Calculated properties

We ran r2SCAN on Sr$_2$MnZn$_2$As$_2$O$_2$ (I4/mmm) and found that its enthalpy of formation is -1.56 eV/atom. When a (111)-oriented surface of Nb$_3$Tc (P4/mmm) is calculated with r2SCAN, the work function Φ is 3.77 eV. When LaGeS$_3$ (P2$_1$/c) is calculated with HSE06, the calculated bandgap is 2.86 eV. When Mg2Zr3Pd3 (P63/mcm) is calculated with r2SCAN, the net magnetization is 0.00 μ_B/atom. When V$_{Te}^{0}$ in Cd$_2$SiTe$_4$ (I$\bar{4}$) is calculated with r2SCAN, the change in net spin moment caused by a single vacancy is 0.00 μ_B. We ran r2SCAN on a (021)-oriented surface of Rh$_2$Hg$_2$B (Cmcm) and found that its surface formation energy is 0.65 J/m^2. We ran r2SCAN on quadruple perovskite CaCu$_3$Mn$_4$O$_{12}$ and found that its highest magnetic moment on any atom is 2.42 μ_B and its spontaneous magnetization is 0.57 T. We ran vdW-DF-cx on CrTeSe4 (P2/m) and found that its cell volume per atom is 22.8 Å³ per atom.